First-principles data

compound	space group	case	functional	result
ordered Sn0.25Si0.25Ge0.5	Pm, no. 6	+2% [010] uniaxial strain	HSE06	energy relative to the unstrained cell 3.475 meV/atom; uniaxial stress, positive in tension 2.211 GPa
CdBa2SeO6	Fm-3m, no. 225	-	PBEsol	lowest optical phonon at the zone centre (negative if imaginary) 21.20 cm⁻¹
Ge4RuP4	P1	-	vdW-DF2	hole mass (harmonic mean over directions) 1.099 m_e
MgBe3SeTe3	R3m, no. 160	-1.6% [0001] uniaxial strain	RS-DDH	computed smallest direct gap 2.687 eV
ordered Cd0.4Hg0.4Zn0.2Se	R3m, no. 160	-	optB88-vdW	formation energy -0.42 eV/atom
Rh2Ru	I4/mmm, no. 139	-	MS0	volume 13.5 Å³/atom
ScNbO4 (scandium orthoniobate)	C2/c, no. 15	-	SevenNet-0 (machine-learned potential)	volume 11.4 Å³/atom
dolomite (MgCaC2O6)	-	-	HISS	computed band gap 8.35 eV
SnPb2SiO8	Immm	-	r2SCAN+rVV10	volume 11.9 Å³/atom
Ca2BaP2	P-3m1, no. 164	+3% [11-20] uniaxial strain	HSE06	computed smallest direct gap 2.295 eV; energy relative to the unstrained cell 4.580 meV/atom; uniaxial stress, positive in tension 1.631 GPa
TlCoCl3 (thallium cobalt trichloride)	P63/mmc, no. 194	-2.4% (10-10) biaxial strain	LDA+U	computed band gap 0.69 eV
AlBN2	P3m1, no. 156	-	r2SCAN	lattice constant a 2.857 Å; lattice constant c 4.648 Å; density 3.325 g/cm³; mean distance to the nearest neighbour 1.642 Å; shortest distance from B to its first shell of neighbours 1.518 Å; longest distance from B to its first shell of neighbours 1.518 Å